Relaxed structures from a DFT study of these cases:
- an As dangling bond (backed by two Ga and one As) with S in place of the As near the interface of Al2O3 on As-terminated GaAs(001)
- an As dangling bond (backed by two Ga and one As) near the interface of Al2O3 on As-terminated GaAs(001)

They can include metastable forms and reference structures, such as a clean host or a free molecule. Learned potentials proposed many of the starting structures, and made any amorphous part.

A periodic cell (Al56As55Ga48H3O78S, charge -2), relaxed in r2SCAN:
241
Lattice="11.3358 0 0 0 11.3358 0 -0.0883 -0.3394 31.3893" pbc="T T T"
As 9.765 3.559 0.024
As 3.785 3.453 0.228
As 1.191 6.504 0.261
As 7.514 7.239 0.311
As 0.848 0.346 0.387
S 7.218 1.053 0.396
H 0.104 5.43 0.43
As 10.305 9.997 0.588
As 4.73 10.02 0.801
Ga 8.565 5.243 1.38
Ga 5.642 2.375 1.554
Ga 11.206 2.468 1.586
Ga 2.765 5.178 1.657
Ga 0.033 8.022 1.791
Ga 5.751 8.107 1.77
Ga 2.718 10.777 1.804
Ga 8.431 11.124 1.887
As 7.08 3.883 2.958
As 4.152 1.051 3.102
As 1.349 3.804 3.124
As 4.239 6.637 3.068
As 9.836 6.639 3.098
As 9.929 1.129 3.244
As 7.109 9.55 3.25
As 1.378 9.42 3.288
Ga 8.434 2.542 4.534
Ga 5.671 5.245 4.463
Ga 11.289 5.258 4.515
Ga 5.606 10.991 4.529
Ga 2.821 2.476 4.553
Ga 2.869 8.016 4.59
Ga 8.525 8.109 4.584
Ga 11.309 10.95 4.607
As 1.413 1.041 6.001
As 7.041 1.07 5.966
As 4.243 3.892 5.978
As 9.871 3.897 6.004
As 1.393 6.643 5.992
As 7.052 6.685 5.962
As 4.232 9.534 5.984
As 9.913 9.528 6.032
Ga 11.301 2.449 7.391
Ga 5.638 2.473 7.391
Ga 2.821 5.272 7.42
Ga 8.463 5.307 7.413
Ga 0.008 8.102 7.401
Ga 5.653 8.123 7.384
Ga 2.814 10.946 7.412
Ga 8.46 10.972 7.386
As 9.883 1.042 8.835
As 4.237 1.052 8.833
As 1.383 3.858 8.842
As 7.046 3.882 8.84
As 4.228 6.727 8.836
As 9.897 6.72 8.834
As 1.397 9.523 8.842
As 7.059 9.547 8.832
Ga 5.648 5.322 10.249
Ga 11.295 5.287 10.244
Ga 11.295 10.93 10.239
Ga 5.662 10.989 10.249
Ga 2.812 2.454 10.258
Ga 8.467 2.469 10.25
Ga 2.813 8.13 10.27
Ga 8.483 8.133 10.251
As 1.384 1.008 11.65
As 7.088 1.051 11.711
As 4.227 3.921 11.671
As 9.838 3.922 11.684
As 1.382 6.689 11.683
As 7.08 6.717 11.702
As 9.867 9.542 11.707
As 4.234 9.582 11.665
Ga 11.248 2.427 12.984
Ga 5.689 2.548 13.069
Ga 2.796 5.295 13.131
Ga 11.262 8.069 13.086
Ga 5.681 8.199 13.054
Ga 2.828 10.982 13.11
Ga 8.447 5.313 13.209
Ga 8.488 10.967 13.182
As 1.342 3.758 14.417
As 9.943 1.081 14.53
As 4.258 1.171 14.456
As 4.283 6.8 14.485
As 1.374 9.482 14.454
As 9.901 6.715 14.65
As 7.03 9.533 14.6
As 7.03 3.879 14.662
Ga 11.217 5.025 15.903
Ga 2.828 8.17 15.913
Ga 0.105 10.972 15.898
Ga 5.656 11.13 15.896
Ga 2.796 2.485 15.954
Ga 5.485 5.3 16.009
Ga 8.523 2.426 16.071
Ga 8.534 8.216 16.107
As 1.922 6.047 17.006
As 9.577 10.132 17.148
As 3.693 10.209 17.164
As 1.848 0.624 17.387
As 3.701 4.319 17.42
As 7.029 1.024 17.544
As 10.095 3.597 17.512
As 7.045 6.693 17.501
H 5.933 2.113 17.71
H 1.45 6.271 18.428
Al 8.675 5.215 18.625
Al 10.018 9.867 19.429
Al 4.23 10.321 19.516
O 9.721 6.123 19.716
Al 6.374 7.439 19.704
O 10.874 8.353 19.977
O 5.063 8.794 20.017
O 5.301 0.343 20.13
O 8.391 10.172 20.138
O 8.158 4.363 20.205
O 2.206 7.522 20.23
O 2.567 10.346 20.209
Al 7.252 0.162 20.324
O 2.72 2.005 20.336
O 5.08 6.314 20.368
Al 1.167 9.1 20.409
O 0.054 10.679 20.412
Al 1.462 0.597 20.46
O 5.454 3.303 20.506
O 8.219 1.642 20.606
O 0.243 1.99 20.642
Al 4.437 1.843 20.654
O 0.333 4.653 20.665
Al 3.919 7.613 20.688
O 2.821 4.701 20.808
Al 1.534 5.934 20.805
O 7.726 7.774 20.785
Al 7.213 3.109 20.904
Al 9.575 7.44 20.937
Al 1.521 3.296 20.991
Al 9.867 4.781 20.967
Al 4.573 4.793 21.169
Al 9.964 1.685 21.32
Al 7.853 9.25 21.877
O 9.663 3.288 22.107
O 9.714 6.085 22.203
O 9.588 8.924 22.164
O 1.043 9.075 22.183
O 7.206 10.942 22.158
O 1.745 0.643 22.331
O 4.42 1.686 22.425
O 3.74 7.787 22.416
Al 10.915 10.143 22.428
O 10.116 0.414 22.51
O 1.318 6.391 22.523
O 6.977 2.888 22.687
O 4.83 4.913 22.844
O 1.48 3.467 22.928
Al 3.368 0.379 23.049
Al 2.063 7.934 23.036
O 4.182 10.277 22.973
O 6.682 8.543 23.181
Al 4.936 8.816 23.28
Al 8.567 3.069 23.483
Al 1.356 1.83 23.644
Al 5.537 2.343 23.616
Al 1.306 5.096 23.745
Al 7.574 0.18 23.801
Al 9.528 5.959 23.937
O 11.234 10.376 24.21
O 8.648 1.546 24.279
O 8.491 4.53 24.4
O 6.082 0.841 24.504
O 2.765 1.13 24.533
O 8.747 7.421 24.481
Al 10.077 0.431 24.625
Al 4.619 5.108 24.577
O 2.739 5.647 24.622
O 8.7 10.409 24.617
O -0.029 1.831 24.669
O 11.091 5.41 24.673
O 2.069 8.526 24.677
O 4.951 3.336 24.891
Al 6.739 7.688 24.853
O 4.922 8.248 24.944
O 6.307 5.967 25.077
Al 9.12 8.88 25.411
Al 0.791 9.546 25.426
Al 3.49 9.012 25.84
Al 7.509 4.925 25.881
O 4.284 10.581 26.036
Al 5.67 0.304 26.182
Al 2.893 0.567 26.24
O 7.553 8.56 26.291
O 10.745 8.757 26.303
Al 2.747 6.024 26.418
O 1.929 10.379 26.401
O 10.309 0.518 26.522
Al -0.009 2.008 26.486
O 4.173 5.032 26.462
Al 10.818 5.171 26.534
O 8.988 5.677 26.627
Al 4.746 3.381 26.71
O 1.746 1.924 26.805
O 4.497 1.524 26.868
O 6.567 3.814 26.946
O 10.587 3.508 26.962
O 1.147 5.621 26.975
O 3.165 7.682 26.964
O 7.015 0.038 27.157
Al 7.676 8.484 28.036
Al 11.115 8.696 28.14
Al 10.334 0.321 28.304
O 3.72 3.176 28.403
Al 8.829 5.732 28.42
O 7.403 6.795 28.479
O 11.226 1.803 28.638
Al 1.803 2.426 28.552
O 10.56 5.563 28.636
O 9.4 8.63 28.618
Al 6.815 3.612 28.745
O 1.048 7.637 28.689
O 0.205 10.356 28.651
Al 2.983 7.737 28.765
Al 6.942 0.179 28.913
Al 4.448 1.432 28.851
O 8.477 4.088 28.881
Al 1.062 5.772 28.931
O 6.212 1.998 29.037
Al 10.558 3.57 29.05
O 2.932 5.911 29.037
O 5.126 -0.198 29.138
O 2.652 0.91 29.05
O 1.071 3.926 29.128
O 8.859 0.032 29.188
O 4.847 7.838 29.248
O 5.651 4.903 29.334
O 2.922 9.47 29.298
O 7.134 9.561 29.332
Al 3.916 4.506 29.632
Al 1.746 10.768 29.562
Al 6.087 6.609 29.729
Al 4.683 9.569 29.857
Al 8.819 9.749 30.015

A periodic cell (Al56As55Ga48H3O78S, charge -1, net moment 1 μB), relaxed in r2SCAN:
241
Lattice="11.3358 0 0 0 11.3358 0 -0.0883 -0.3394 31.3893" pbc="T T T"
As 9.677 3.5 0.024
As 3.775 3.471 0.248
As 1.163 6.506 0.269
As 7.53 7.274 0.313
As 0.852 0.372 0.381
S 6.912 0.749 0.505
H 0.09 5.447 0.487
As 10.297 10.023 0.582
As 4.552 9.809 0.759
Ga 8.575 5.254 1.383
Ga 5.622 2.433 1.59
Ga 11.179 2.493 1.594
Ga 2.764 5.2 1.665
Ga 0.028 8.047 1.793
Ga 5.851 8.1 1.867
Ga 2.698 10.903 1.881
Ga 8.446 11.113 1.934
As 7.091 3.903 2.969
As 4.179 1.091 3.148
As 1.341 3.817 3.123
As 4.243 6.659 3.079
As 9.838 6.654 3.101
As 9.926 1.148 3.26
As 1.387 9.438 3.288
As 7.134 9.575 3.322
Ga 5.663 5.245 4.479
Ga 11.286 5.269 4.526
Ga 2.781 2.481 4.581
Ga 8.433 2.557 4.558
Ga 2.871 8.034 4.608
Ga 8.524 8.079 4.627
Ga 5.607 11.004 4.589
Ga 11.299 10.952 4.619
As 1.397 1.037 6.019
As 7.048 1.088 5.99
As 4.231 3.891 5.979
As 9.872 3.909 6.016
As 1.394 6.652 5.994
As 7.04 6.673 5.985
As 4.227 9.54 6.007
As 9.91 9.526 6.041
Ga 5.633 2.484 7.411
Ga 11.295 2.457 7.41
Ga 2.817 5.278 7.429
Ga 8.462 5.305 7.437
Ga 0.009 8.105 7.415
Ga 5.651 8.125 7.407
Ga 2.809 10.953 7.436
Ga 8.464 10.975 7.406
As 9.884 1.045 8.847
As 4.235 1.057 8.841
As 1.383 3.862 8.847
As 4.225 6.727 8.845
As 9.898 6.723 8.841
As 7.061 9.55 8.84
As 7.045 3.884 8.854
As 1.396 9.524 8.852
Ga 2.811 2.459 10.27
Ga 8.465 2.468 10.266
Ga 5.648 5.325 10.263
Ga 11.295 5.289 10.255
Ga 2.811 8.129 10.284
Ga 8.485 8.135 10.262
Ga 11.296 10.932 10.253
Ga 5.663 10.992 10.26
As 1.387 1.01 11.654
As 7.087 1.05 11.72
As 4.23 3.921 11.676
As 9.839 3.922 11.689
As 1.382 6.687 11.689
As 7.082 6.718 11.705
As 9.868 9.542 11.712
As 4.236 9.583 11.668
Ga 11.25 2.428 12.991
Ga 5.69 2.547 13.078
Ga 2.801 5.294 13.137
Ga 11.262 8.068 13.091
Ga 5.684 8.198 13.059
Ga 2.831 10.983 13.116
Ga 8.448 5.313 13.217
Ga 8.49 10.965 13.19
As 1.351 3.756 14.418
As 1.378 9.478 14.449
As 9.948 1.077 14.531
As 4.259 1.171 14.461
As 4.288 6.797 14.485
As 7.034 9.529 14.602
As 7.033 3.876 14.666
As 9.901 6.714 14.652
Ga 11.225 5.025 15.896
Ga 2.831 8.166 15.909
Ga 0.111 10.965 15.895
Ga 5.659 11.124 15.895
Ga 2.797 2.481 15.964
Ga 5.487 5.298 16.013
Ga 8.53 2.423 16.071
Ga 8.534 8.214 16.115
As 1.921 6.051 17.003
As 9.583 10.13 17.148
As 3.701 10.193 17.157
As 1.853 0.609 17.385
As 3.699 4.324 17.425
As 7.035 1.018 17.538
As 10.115 3.59 17.5
As 7.044 6.684 17.51
H 5.938 2.105 17.704
H 1.444 6.283 18.423
Al 8.698 5.213 18.604
Al 10.035 9.852 19.425
Al 4.24 10.272 19.51
O 9.736 6.119 19.706
Al 6.393 7.402 19.73
O 10.896 8.339 19.974
O 5.066 8.742 20.025
O 5.31 0.299 20.106
O 8.407 10.147 20.133
O 8.182 4.348 20.172
O 2.232 7.502 20.243
O 2.574 10.324 20.192
Al 7.267 0.138 20.307
O 2.727 1.994 20.293
Al 1.477 0.58 20.444
O 5.476 3.257 20.443
Al 1.187 9.085 20.408
O 0.063 10.665 20.419
O 5.124 6.267 20.459
O 8.251 1.615 20.575
Al 4.444 1.802 20.603
O 0.258 1.974 20.626
O 0.353 4.641 20.642
Al 3.94 7.564 20.718
Al 7.241 3.08 20.842
O 2.842 4.692 20.822
Al 1.547 5.921 20.802
O 7.744 7.758 20.8
Al 9.885 4.771 20.947
Al 9.591 7.432 20.933
Al 1.532 3.278 20.968
Al 4.593 4.71 21.157
Al 9.982 1.672 21.304
Al 7.868 9.247 21.881
O 9.691 3.281 22.085
O 7.206 10.936 22.139
O 9.734 6.071 22.192
O 9.603 8.915 22.163
O 1.061 9.066 22.183
O 1.771 0.634 22.313
O 4.414 1.699 22.373
Al 10.93 10.135 22.414
O 10.139 0.413 22.509
O 1.324 6.381 22.52
O 3.762 7.731 22.452
O 7.009 2.908 22.62
O 1.481 3.457 22.911
O 4.854 4.559 22.868
Al 3.404 0.397 23.047
Al 2.07 7.924 23.038
O 4.151 10.256 22.951
O 6.68 8.535 23.176
Al 4.938 8.82 23.283
Al 8.574 3.077 23.444
Al 5.461 2.585 23.492
Al 1.352 1.815 23.611
Al 1.307 5.078 23.727
Al 7.521 0.235 23.776
Al 9.534 5.959 23.923
O 11.21 10.35 24.21
O 8.644 1.561 24.253
O 6.034 0.942 24.428
O 8.489 4.531 24.379
O 2.759 1.146 24.52
O 8.747 7.419 24.472
Al 10.054 0.428 24.579
O -0.031 1.818 24.642
Al 4.605 5.072 24.602
O 2.763 5.627 24.596
O 8.659 10.429 24.588
O 11.099 5.401 24.666
O 2.062 8.507 24.686
Al 6.737 7.687 24.842
O 4.938 3.329 24.964
O 6.287 5.953 25.031
O 4.926 8.26 24.952
Al 9.114 8.904 25.375
Al 0.783 9.538 25.424
Al 3.489 9.033 25.832
Al 7.501 4.916 25.855
O 4.276 10.614 25.988
Al 5.644 0.378 26.087
Al 2.88 0.576 26.22
O 7.559 8.553 26.281
O 10.73 8.764 26.308
Al -0.02 2.007 26.441
Al 2.743 6.051 26.393
O 1.929 10.374 26.398
O 10.296 0.527 26.514
O 4.162 5.06 26.489
Al 10.823 5.165 26.518
O 8.982 5.662 26.61
Al 4.73 3.401 26.747
O 1.723 1.913 26.813
O 4.471 1.535 26.882
O 10.599 3.503 26.961
O 6.561 3.845 26.964
O 1.15 5.634 26.969
O 3.166 7.701 26.968
O 6.982 0.078 27.075
Al 7.684 8.472 28.019
Al 11.103 8.707 28.138
Al 10.318 0.333 28.292
O 3.72 3.19 28.421
Al 8.83 5.717 28.394
O 7.415 6.789 28.487
Al 1.759 2.416 28.557
O 10.556 5.567 28.63
O 9.388 8.653 28.631
O 11.208 1.803 28.676
Al 6.819 3.616 28.749
O 1.042 7.649 28.694
O 0.195 10.368 28.656
Al 6.93 0.202 28.815
Al 4.436 1.442 28.826
Al 2.975 7.743 28.763
O 8.485 4.079 28.881
Al 1.055 5.776 28.923
O 6.217 1.998 29.031
O 5.128 -0.181 29.119
O 2.645 0.922 29.065
Al 10.543 3.566 29.058
O 1.058 3.93 29.139
O 2.922 5.927 29.074
O 8.818 0.05 29.163
O 4.853 7.832 29.254
O 2.942 9.475 29.314
O 7.095 9.565 29.292
O 5.655 4.903 29.362
Al 1.747 10.771 29.549
Al 3.911 4.517 29.645
Al 6.098 6.606 29.732
Al 4.743 9.575 29.791
Al 8.783 9.773 30.005

A periodic cell (Al56As55Ga48H3O78S), relaxed in HSE06:
241
Lattice="11.3358 0 0 0 11.3358 0 -0.0883 -0.3394 31.3893" pbc="T T T"
As 9.634 3.478 0.011
As 1.123 6.496 0.246
As 3.684 3.48 0.253
As 7.567 7.336 0.295
As 0.86 0.399 0.379
H 0.053 5.448 0.506
As 10.303 10.048 0.568
S 6.566 0.475 0.68
As 4.915 10.192 0.738
Ga 8.598 5.29 1.364
Ga 11.167 2.533 1.595
Ga 5.46 2.562 1.704
Ga 2.736 5.246 1.664
Ga 0.045 8.069 1.775
Ga 5.918 8.175 1.866
Ga 2.765 11.038 1.882
Ga 8.472 10.999 2.028
As 7.098 3.944 2.951
As 4.243 6.74 3.021
As 1.327 3.851 3.129
As 9.852 6.682 3.095
As 9.909 1.173 3.244
As 1.45 9.48 3.222
As 4.156 1.159 3.261
As 7.135 9.557 3.429
Ga 5.66 5.307 4.453
Ga 11.282 5.3 4.541
Ga 8.423 2.584 4.565
Ga 2.877 8.072 4.603
Ga -0.012 10.974 4.585
Ga 2.728 2.549 4.653
Ga 8.562 8.057 4.684
Ga 5.608 11.039 4.657
As 1.373 1.055 6.038
As 7.06 1.125 6.014
As 9.866 3.933 6.017
As 4.237 3.953 5.977
As 1.403 6.686 5.987
As 7.035 6.682 6.004
As 4.218 9.561 6.028
As 9.944 9.554 6.035
Ga 5.628 2.528 7.422
Ga 11.278 2.481 7.431
Ga 2.819 5.321 7.446
Ga 0.024 8.131 7.428
Ga 5.652 8.148 7.428
Ga 8.485 10.997 7.416
Ga 8.458 5.315 7.46
Ga 2.801 10.979 7.46
As 4.235 1.089 8.842
As 1.385 3.889 8.846
As 9.902 6.745 8.839
As 7.071 9.574 8.841
As 9.883 1.067 8.867
As 7.043 3.904 8.875
As 4.227 6.755 8.863
As 1.398 9.545 8.871
Ga 2.809 2.485 10.281
Ga 8.46 2.485 10.292
Ga 5.647 5.348 10.284
Ga 11.296 5.31 10.264
Ga 2.813 8.153 10.308
Ga 8.49 8.154 10.271
Ga 5.667 11.018 10.264
Ga 11.297 10.952 10.275
As 1.391 1.033 11.664
As 7.085 1.063 11.735
As 4.229 3.939 11.687
As 9.841 3.945 11.698
As 1.384 6.703 11.7
As 7.089 6.738 11.713
As 4.24 9.611 11.676
As 9.867 9.56 11.722
Ga 11.25 2.446 13.003
Ga 5.688 2.564 13.093
Ga 11.26 8.083 13.102
Ga 5.69 8.221 13.064
Ga 2.833 11.006 13.133
Ga 2.803 5.31 13.154
Ga 8.448 5.329 13.233
Ga 8.489 10.978 13.208
As 1.354 3.77 14.429
As 9.951 1.09 14.542
As 4.259 1.187 14.479
As 4.297 6.813 14.484
As 1.379 9.493 14.454
As 7.035 9.541 14.617
As 7.037 3.886 14.678
As 9.901 6.732 14.665
Ga 11.222 5.039 15.903
Ga 2.833 8.174 15.903
Ga 0.108 10.97 15.909
Ga 5.66 11.135 15.909
Ga 2.794 2.494 15.982
Ga 5.491 5.312 16.015
Ga 8.534 2.43 16.09
Ga 8.536 8.228 16.132
As 1.931 6.064 16.988
As 3.688 10.206 17.149
As 9.553 10.172 17.153
As 1.859 0.606 17.395
As 3.694 4.352 17.421
As 10.131 3.591 17.508
As 7.052 6.68 17.512
As 7.032 1.027 17.556
H 5.935 2.114 17.723
H 1.48 6.336 18.405
Al 8.703 5.204 18.602
Al 10.027 9.843 19.424
Al 4.227 10.256 19.502
O 9.733 6.11 19.71
Al 6.383 7.388 19.732
O 10.886 8.333 19.966
O 5.048 8.72 20.012
O 5.298 0.28 20.101
O 8.398 10.132 20.13
O 8.187 4.331 20.162
O 2.561 10.3 20.184
Al 7.264 0.127 20.293
O 2.721 1.979 20.287
O 2.22 7.479 20.254
Al 1.474 0.563 20.437
O 5.474 3.24 20.439
Al 1.175 9.069 20.41
O 0.055 10.65 20.429
O 5.116 6.252 20.466
O 8.253 1.598 20.575
Al 4.438 1.786 20.592
O 0.255 1.956 20.627
O 0.354 4.626 20.644
Al 3.93 7.547 20.716
Al 7.245 3.065 20.826
O 2.839 4.672 20.83
Al 1.547 5.899 20.817
O 7.734 7.747 20.8
Al 9.883 4.759 20.94
Al 9.582 7.421 20.93
Al 1.528 3.259 20.965
Al 4.589 4.69 21.15
Al 9.98 1.658 21.303
Al 7.865 9.239 21.866
O 9.688 3.267 22.077
O 7.202 10.921 22.126
O 9.733 6.056 22.189
O 9.596 8.902 22.156
O 1.052 9.047 22.184
O 1.773 0.618 22.305
O 4.403 1.691 22.363
O 3.762 7.722 22.45
Al 10.924 10.119 22.399
O 10.143 0.402 22.513
O 1.327 6.364 22.531
O 7.007 2.903 22.602
O 1.472 3.439 22.91
O 4.848 4.522 22.865
Al 3.404 0.39 23.041
Al 2.071 7.913 23.03
O 4.133 10.24 22.974
O 6.677 8.527 23.175
Al 4.936 8.81 23.282
Al 8.565 3.063 23.427
Al 5.449 2.606 23.457
Al 1.343 1.794 23.592
Al 1.307 5.056 23.723
Al 7.515 0.228 23.756
Al 9.533 5.934 23.916
O 8.64 1.55 24.238
O 11.195 10.322 24.204
O 6.022 0.935 24.388
O 8.484 4.511 24.373
Al 10.045 0.408 24.55
O 2.745 1.135 24.512
O 8.753 7.396 24.469
O -0.032 1.789 24.634
Al 4.603 5.054 24.598
O 2.762 5.6 24.597
O 8.653 10.421 24.573
O 11.096 5.367 24.666
O 2.059 8.481 24.684
Al 6.742 7.672 24.827
O 4.963 3.322 24.96
O 6.284 5.94 25.026
O 4.929 8.247 24.95
Al 9.12 8.894 25.346
Al 0.78 9.518 25.411
Al 7.493 4.896 25.841
Al 3.485 9.015 25.816
Al 5.624 0.372 26.029
O 4.26 10.603 25.973
Al 2.867 0.549 26.199
O 7.574 8.531 26.268
O 10.729 8.752 26.303
Al -0.019 1.976 26.417
Al 2.74 6.039 26.383
O 1.925 10.344 26.394
O 10.296 0.513 26.523
O 4.154 5.043 26.485
Al 10.825 5.125 26.505
O 8.987 5.617 26.603
Al 4.736 3.39 26.734
O 1.711 1.867 26.827
O 4.464 1.524 26.852
O 6.986 0.077 26.981
O 10.622 3.467 26.979
O 6.555 3.84 26.971
O 1.147 5.618 26.964
O 3.173 7.689 26.973
Al 7.71 8.424 27.994
Al 11.111 8.693 28.122
Al 10.319 0.315 28.295
O 3.764 3.165 28.419
Al 8.83 5.664 28.379
O 7.427 6.754 28.486
Al 1.729 2.363 28.567
O 10.554 5.525 28.632
O 9.399 8.629 28.628
Al 6.934 0.167 28.7
O 11.208 1.771 28.722
Al 6.81 3.585 28.745
O 1.043 7.63 28.686
O 0.196 10.347 28.671
Al 4.448 1.415 28.767
Al 2.965 7.718 28.765
O 8.475 4.043 28.884
Al 1.054 5.747 28.898
O 5.139 -0.217 29.021
O 6.236 1.949 29.02
O 8.795 0.026 29.148
O 2.663 0.898 29.074
Al 10.556 3.542 29.05
O 1.071 3.901 29.136
O 2.917 5.907 29.079
O 7.093 9.54 29.234
O 4.843 7.8 29.298
O 5.664 4.878 29.403
O 2.951 9.435 29.393
Al 3.91 4.496 29.631
Al 1.755 10.751 29.556
Al 6.114 6.586 29.737
Al 4.776 9.557 29.738
Al 8.773 9.738 29.979

A periodic cell (Al56As55Ga48H3O78S, charge -1, net moment 1 μB), relaxed in HSE06:
241
Lattice="11.3358 0 0 0 11.3358 0 -0.0883 -0.3394 31.3893" pbc="T T T"
As 9.67 3.495 0
As 3.767 3.463 0.237
As 1.151 6.487 0.252
As 7.546 7.299 0.301
As 0.843 0.37 0.377
S 6.903 0.735 0.493
H 0.08 5.43 0.49
As 10.303 10.035 0.578
As 4.569 9.829 0.758
Ga 8.582 5.263 1.361
Ga 5.627 2.433 1.57
Ga 11.181 2.508 1.58
Ga 2.769 5.203 1.65
Ga 0.029 8.048 1.771
Ga 5.861 8.101 1.861
Ga 2.696 10.911 1.875
Ga 8.442 11.119 1.924
As 7.096 3.907 2.948
As 4.182 1.097 3.136
As 1.345 3.822 3.111
As 4.245 6.663 3.065
As 9.84 6.657 3.086
As 9.93 1.153 3.245
As 1.387 9.437 3.274
As 7.138 9.579 3.317
Ga 8.436 2.563 4.544
Ga 5.669 5.246 4.465
Ga 11.288 5.273 4.515
Ga 2.784 2.484 4.573
Ga 2.875 8.037 4.598
Ga 8.529 8.082 4.619
Ga 5.607 11.009 4.58
Ga 11.3 10.955 4.606
As 1.399 1.039 6.01
As 7.051 1.093 5.981
As 4.236 3.896 5.971
As 9.875 3.912 6.007
As 1.397 6.655 5.985
As 7.043 6.674 5.976
As 4.229 9.544 6.001
As 9.914 9.53 6.035
Ga 5.637 2.488 7.405
Ga 11.297 2.46 7.403
Ga 2.821 5.283 7.424
Ga 8.466 5.308 7.432
Ga 0.014 8.109 7.41
Ga 5.654 8.128 7.401
Ga 2.811 10.957 7.432
Ga 8.466 10.98 7.4
As 9.886 1.049 8.845
As 4.238 1.061 8.838
As 1.387 3.865 8.844
As 4.228 6.731 8.843
As 9.903 6.726 8.837
As 7.063 9.553 8.837
As 7.048 3.887 8.853
As 1.399 9.528 8.851
Ga 2.815 2.463 10.27
Ga 8.468 2.472 10.268
Ga 5.652 5.329 10.263
Ga 11.299 5.292 10.254
Ga 2.814 8.133 10.285
Ga 8.489 8.139 10.26
Ga 11.299 10.936 10.254
Ga 5.666 10.996 10.26
As 1.39 1.015 11.657
As 7.091 1.051 11.724
As 4.233 3.923 11.679
As 9.842 3.928 11.693
As 1.386 6.69 11.693
As 7.088 6.721 11.706
As 9.87 9.547 11.714
As 4.237 9.589 11.671
Ga 11.252 2.432 12.996
Ga 5.694 2.55 13.083
Ga 2.807 5.298 13.143
Ga 11.263 8.071 13.094
Ga 5.692 8.205 13.057
Ga 2.833 10.989 13.124
Ga 8.451 5.317 13.224
Ga 8.494 10.968 13.198
As 1.355 3.761 14.425
As 9.952 1.081 14.542
As 4.262 1.174 14.471
As 4.299 6.802 14.484
As 1.378 9.483 14.456
As 7.037 9.531 14.611
As 7.039 3.876 14.675
As 9.902 6.722 14.662
Ga 11.225 5.032 15.902
Ga 2.837 8.166 15.903
Ga 0.11 10.964 15.909
Ga 5.663 11.126 15.906
Ga 2.798 2.484 15.971
Ga 5.495 5.302 16.015
Ga 8.535 2.424 16.089
Ga 8.537 8.221 16.129
As 1.938 6.052 16.99
As 3.691 10.202 17.155
As 9.556 10.163 17.157
As 1.863 0.604 17.393
As 3.699 4.337 17.42
As 10.125 3.594 17.513
As 7.05 6.679 17.519
As 7.035 1.019 17.556
H 5.938 2.107 17.722
H 1.49 6.322 18.409
Al 8.702 5.21 18.614
Al 10.025 9.853 19.434
Al 4.226 10.267 19.51
O 9.732 6.118 19.721
Al 6.382 7.396 19.739
O 10.883 8.342 19.974
O 5.047 8.73 20.017
O 5.3 0.291 20.11
O 8.396 10.144 20.138
O 8.185 4.342 20.178
O 2.561 10.312 20.194
Al 7.264 0.139 20.309
O 2.724 1.988 20.305
O 2.218 7.488 20.259
Al 1.172 9.079 20.418
O 0.057 10.661 20.431
Al 1.474 0.574 20.457
O 5.475 3.25 20.453
O 5.113 6.262 20.471
O 8.251 1.612 20.582
Al 4.441 1.796 20.61
O 0.256 1.967 20.637
O 0.352 4.636 20.657
Al 3.928 7.558 20.724
Al 7.244 3.076 20.847
O 2.839 4.681 20.838
Al 1.547 5.909 20.831
O 7.732 7.759 20.805
Al 9.58 7.432 20.941
Al 1.527 3.269 20.985
Al 9.881 4.771 20.957
Al 4.59 4.702 21.167
Al 9.98 1.67 21.314
Al 7.861 9.249 21.88
O 9.685 3.278 22.088
O 7.205 10.935 22.14
O 9.728 6.071 22.202
O 9.594 8.914 22.161
O 1.047 9.057 22.189
O 1.772 0.633 22.321
O 4.414 1.695 22.379
Al 10.92 10.131 22.415
O 10.139 0.411 22.516
O 1.325 6.375 22.541
O 3.758 7.735 22.455
O 7.009 2.905 22.622
O 1.472 3.452 22.924
O 4.853 4.542 22.876
Al 2.068 7.924 23.04
O 4.14 10.254 22.959
Al 3.404 0.398 23.054
O 6.673 8.539 23.18
Al 4.933 8.823 23.29
Al 8.569 3.075 23.446
Al 5.46 2.591 23.489
Al 1.349 1.809 23.618
Al 1.303 5.072 23.743
Al 7.524 0.237 23.774
Al 9.529 5.954 23.934
O 11.201 10.342 24.21
O 8.647 1.561 24.251
O 6.038 0.94 24.427
O 8.48 4.528 24.379
O 2.757 1.147 24.522
O 8.747 7.418 24.476
Al 10.053 0.424 24.581
Al 4.603 5.063 24.609
O 2.763 5.615 24.604
O 8.658 10.432 24.589
O -0.029 1.808 24.652
O 11.092 5.392 24.676
O 2.058 8.504 24.685
Al 6.736 7.691 24.843
O 4.951 3.326 24.969
O 6.283 5.957 25.03
O 4.926 8.268 24.956
Al 9.114 8.905 25.371
Al 0.781 9.535 25.421
Al 3.482 9.039 25.83
Al 7.492 4.917 25.853
O 4.272 10.618 25.985
Al 5.641 0.38 26.083
Al 2.882 0.572 26.217
O 7.565 8.553 26.279
O 10.729 8.766 26.306
Al -0.018 1.995 26.45
Al 2.745 6.046 26.398
O 1.935 10.365 26.387
O 10.297 0.522 26.518
O 4.161 5.053 26.485
Al 10.821 5.155 26.53
O 8.978 5.648 26.604
Al 4.735 3.398 26.749
O 1.724 1.901 26.815
O 4.468 1.534 26.878
O 10.605 3.493 26.971
O 6.557 3.851 26.966
O 1.151 5.63 26.964
O 3.166 7.7 26.962
O 6.973 0.081 27.072
Al 7.694 8.47 28.016
Al 11.105 8.706 28.135
Al 10.321 0.327 28.293
O 3.728 3.188 28.415
Al 8.825 5.705 28.386
O 7.42 6.789 28.481
Al 1.763 2.407 28.555
O 10.555 5.559 28.607
O 9.394 8.652 28.629
O 11.216 1.794 28.672
Al 6.809 3.619 28.749
O 1.041 7.646 28.687
O 0.198 10.364 28.654
Al 6.928 0.198 28.808
Al 4.439 1.441 28.818
Al 2.973 7.742 28.756
O 8.471 4.082 28.886
Al 1.057 5.772 28.91
O 6.213 1.997 29.026
Al 10.557 3.561 29.046
O 5.128 -0.183 29.116
O 2.65 0.92 29.066
O 1.064 3.925 29.127
O 2.921 5.927 29.063
O 8.818 0.047 29.156
O 4.848 7.833 29.255
O 2.938 9.47 29.316
O 7.101 9.564 29.279
O 5.653 4.909 29.368
Al 1.748 10.771 29.549
Al 3.909 4.516 29.637
Al 6.101 6.613 29.728
Al 4.737 9.575 29.787
Al 8.783 9.772 29.999
